BaTi$_{3}$Bi$_{5}$ [P6/mmm, #191] by r2SCAN -> theoretical density 8.39 g/cm^3, cohesive energy E$_{c}$ 3.51 eV per atom, N(E$_{F}$) 0.50 per eV per atom